Calculated properties

## hexagonal In2Yb [P6_3/mmc]
r2SCAN results
ħω_ph at 50% of cumulative ρ(77 K): 8.9 meV

## V4Fe2Si5 [Ibam]
r2SCAN results
total magnetic moment per atom: 0.5 μ_B/atom

## ZrSe2S [P21/m], at 300 K
r²SCAN+rVV10 results
κ_L along a: 3.1 W m-1 K-1
κ_ph ∥ b: 5.2 W m-1 K-1
lattice thermal conductivity along the c axis: 0.69 W m-1 K-1

## tetragonal MgMnSe2O8 [I-4m2], at T = 300 K
r²SCAN+U results
median free path of the heat carriers: 3.5 nm
median speed of heat-carrying phonons: 2.4 km/s
κ-weighted median phonon relaxation time: 1.2 ps

## cubic Al3NdPb2O8 [Pn-3m]
r2SCAN results
max. polar LO freq.: 936 cm^-1

## MnPtAsO6 [C2/c], at 300 K
r²SCAN+U results
lattice thermal conductivity along the a axis within a single 100 nm grain: 10 W m-1 K-1
single-grain lattice thermal conductivity κ_l (b axis, 100 nm grain): 9.5 W m-1 K-1
intragranular κ_lat along the c axis (grain size 100 nm): 3.6 W m-1 K-1

## monazite-type anhydrous calcium sulfate [P2_1/c]
r2SCAN results
rms vibrational amplitude of O in the a direction at 298 K: 0.104 Å
rms displacement of O along the b axis at 298 K: 0.107 Å
u_rms of O along c at 298 K: 0.104 Å

## tetragonal NiKPS4 [P4_2/mnm]
r²SCAN+rVV10 results
u_rms of K along c at 298 K: 0.169 Å
root-mean-square displacement of potassium perpendicular to the c axis at 298 K: 0.205 Å
u_rms of Ni along c at 298 K: 0.148 Å
root-mean-square displacement of nickel perpendicular to the c axis at 298 K: 0.145 Å
u_rms of P along c at 298 K: 0.149 Å
root-mean-square displacement of phosphorus perpendicular to the c axis at 298 K: 0.156 Å

## orthorhombic C5H9DyN2O8 [C222_1]
r2SCAN results
remark: signs depend on the cell's orientation
nonlinear optical coefficient d14: -0.29 pm/V

## cubic nickel diselenide
r2SCAN results
dω_max/dP: 1.2 cm-1/GPa
Grüneisen parameter γ_i of the highest-wavenumber mode: 0.35
lowest mode Grüneisen parameter γ_i, excluding modes below 50 cm-1: 0.04
elastic bulk modulus: 77 GPa

## trigonal CaGeSeO6 [P312], at T = 600 K
r2SCAN results
phonon thermal conductivity (κ_ph): 6.5 W m-1 K-1
k_L (no isotope scattering): 6.5 W m-1 K-1
phonon thermal conductivity κ_ph in grains of size 100 nm: 5.1 W m-1 K-1
phonon thermal diffusivity D_ph: 2.0 mm²/s
isochoric heat capacity per unit volume: 3.22 MJ/(m³ K)
C_v-weighted anharmonic phonon linewidth as % of frequency: 2.1

## trigonal TiRhBiO6 [P312], at T = 300 K
r2SCAN results
phonon frequency below which 50% of the heat is carried: 61 cm^-1
phonon frequency below which 90% of the heat is carried: 156 cm^-1